OZn (#156), biaxial ε_∥ = -1.2%, (0001) plane by hybrid DFT (HSE06) → strain perpendicular to the (0001) plane 1.010 %
Pt5S3Se5Te2 (P3m1), -2% biaxial strain in the (0001) plane by r2SCAN+D3(BJ) → strain perpendicular to the (0001) plane 4.042 %